r2SCAN meta-GGA gives PtNiSi2 (Pmc2_1, orthorhombic) a density of 9.561 g/cm3, an average nearest-neighbour interatomic distance of 2.316 angstrom, a lattice parameter a of 3.454 angstrom, a length of lattice vector b of 5.811 angstrom, a c-axis lattice parameter of 5.364 angstrom and an average nearest-neighbor distance at the 6-coordinate Pt site of 2.510 angstrom.
DFT (PBEsol) predicts that SnZrICl5 (P1) has a cell volume per atom of 30.0 A^3/atom.
r2SCAN meta-GGA gives Hf4N (Pm-3m, cubic) (remark: without LO-TO splitting) a highest phonon wavenumber at q = 0 (without LO–TO splitting) of 482 1/cm.
MACE-MPA-0 (machine-learned potential) predicts that Sr2CdO3 (Immm, orthorhombic) has a lowest zone-center optical phonon frequency (negative if imaginary) of 88.49 1/cm.